CaAs2O6 [P-31m]
functional: r2SCAN+rVV10
mean atomic volume: 11.4 Å^3/atom

AlSSi [R$\bar{3}$m, rhombohedral]
functional: HSE06
calculated direct band gap: 2.14 eV
volumetric mass density: 2.09 g/cm3
decomposition energy (negative if stable): 3 meV atom⁻¹

S$_{6}$Sb$_{3}$Y [P2$_{1}$/m, monoclinic]
functional: phonons at Γ and the response to a field (r2SCAN+rVV10)
static dielectric constant ε$_{s}$ (AMSET input): 36.0
effective polar optical phonon energy: 24 meV

CuO$_{2}$Rb$_{5}$S [P4/mmm, tetragonal]
functional: r2SCAN+rVV10
B$_{0}$: 27 GPa

As$_{2}$CdGeRb [P$\bar{1}$, triclinic]
functional: r2SCAN+rVV10, averaged at 300 K
average effective mass of holes: 0.92 m_0

C$_{2}$HfNb [R$\bar{3}$m, rhombohedral], wavelength: 633, thickness: 10
functional: r2SCAN
CIELAB yellow-blue coordinate b*: -11
chroma: 12
solar absorptance α$_{s}$ (flat surface): 48 %
daylight transmittance at a film thickness of 10 nm: 51 %
spectral bandwidth of optical hyperbolicity: 0.00 eV
absolute reflectance anisotropy between polarizations at 633 nm: 2 points

Sr4Al6O12Te [I-43m]
functional: DD-r2SCANH with spin-orbit coupling
minimum direct energy gap less the fundamental gap with the dielectric-dependent hybrid DD-r²SCANH: 0.00 eV

GaRh$_{3}$Sr$_{2}$ [R$\bar{3}$m, rhombohedral]
functional: r2SCAN
Fermi velocity (RMS average): 5.15 10⁵ m/s
plasma frequency along the a axis: 3.68 eV
plasma frequency along the b axis: 3.68 eV
c-axis plasma frequency: 4.04 eV

ScZrOs2 [Fm-3m], (331) surface
functional: r2SCAN
work function Φ: 3.96 eV

Li3IrIn4 [I4/mmm], (001) surface
functional: r2SCAN+rVV10
surface energy γ: 0.98 J m⁻²

CaYZn$_{4}$ [Immm, orthorhombic]
functional: r2SCAN
Fermi velocity (RMS average): 5.92 10⁵ m/s
plasma frequency along the a axis: 5.06 eV
plasma frequency along the b axis: 4.74 eV
c-axis plasma frequency: 4.18 eV

AgCu$_{2}$Se$_{4}$Ta [P$\bar{4}$2m, tetragonal]
functional: r2SCAN+rVV10
E$_{form}$: -0.53 eV per atom

Hf2Au [I4/mmm]
functional: r2SCAN
shear modulus: 66 GPa
elastic modulus: 171 GPa

rubidium tetrafluoroaluminate [P4/mbm, tetragonal]
functional: HSE06
calculated energy gap: 9.65 eV

AgSSb [Pnma, orthorhombic]
functional: r2SCAN+rVV10
calculated energy gap: 0.26 eV

F$_{12}$KPd$_{4}$ [Im$\bar{3}$, cubic]
functional: HSE06
calculated energy gap: 0.00 eV